When an O atom (bonded to 2 In and 1 Ga; 3.67 Å from the defect) at interstitial H (charge +1; as a hydroxyl; nearest metals Zn at 2.6 Å, Ga at 2.6 Å, Zn at 2.7 Å, In at 2.8 Å and In at 3.2 Å) in non-crystalline InGaZnO4 formed by cooling at 3 kelvin per picosecond is calculated with LAK on r2SCAN geometries (remark: such values missed their lab check; a learned potential made the glass; includes a lasting rearrangement of the glass), the ¹⁷O QCC (C_Q) is 3.83 MHz. When an O atom (bonded to 1 In, 1 Ga and 2 Zn at 1.98 to 2.07 Å) in a-InGaZnO (In:Ga:Zn = 1:3:2) (sample 7, generated by quenching, no defect introduced) is calculated with LAK on r2SCAN geometries (remark: such values missed their lab check; a learned potential made the glass; the sign means little, as η is near 1), the ¹⁷O QCC (C_Q) is 1.75 MHz. We ran LAK on r2SCAN geometries on an O atom (bonded to 2 In and 2 Zn; 2.95 Å from the defect) at an O vacancy holding one H (charge +1; as H on metal; the missing O was bonded to 2 In and 2 Ga; nearest metals Ga at 1.8 Å, Ga at 2.1 Å, In at 2.5 Å, In at 2.5 Å and Zn at 3.2 Å) in a-InGaZnO (In:Ga:Zn = 4:2:3) (remark: such values missed their lab check; a learned potential made the glass) and found that its ¹⁷O QCC (C_Q) is -2.02 MHz. When an O atom (bonded to 2 In and 1 Zn at 1.93 to 2.14 Å) in indium zinc oxide (amorphous, 1 In per 3 Zn) (sample 2, generated by quenching, no defect introduced) is calculated with HSE06 on r2SCAN geometries (remark: such values missed their lab check; a learned potential made the glass), the ¹⁷O QCC (C_Q) is 4.94 MHz.